Calculated properties

| formula | symmetry | case | theory | remark | result |
|---|---|---|---|---|---|
| (101) face of alpha-cristobalite SiO2 carrying 4.9 hydroxyls per square nanometre as single silanols | - | O atom (in Cl3HfMgO; bonded to Hf and Mg) of the adsorbed product of the step Mg-O-H* + HfCl4 → Mg-O-HfCl3* + HCl (earlier: MgCp2 binds at O-H and loses Cp as CpH, then H2O replaces the grafted group's Cp with OH, releasing CpH), at a coverage of 0.61/nm² | r2SCAN ΔSCF on r2SCAN+rVV10 geometries | not checked against measurements; the product may have lower forms | O 1s BE shift from O with 2 bonded H neighbors in H2O vapor -3.96 eV; initial-state component of the O 1s binding energy shift with respect to O coordinated by 2 H atoms in gaseous H2O -0.55 eV; final-state effect on the O 1s core-electron binding energy shift from O bonded to 2 H in gaseous H2O -3.41 eV |
| diamond-cubic germanium | No. 227 | O–O defect pair (O_i–O_i), at the measured lattice, charge 0, atom: O with 2 Ge at 1.79 to 1.82 Å, part of the defect | PBEsol ΔSCF on r2SCAN geometries | such values missed their lab check; one k-point can split like atoms by about 0.3 eV | O 1s XPS chemical shift vs. interstitial O (q = 0) 0.02 eV |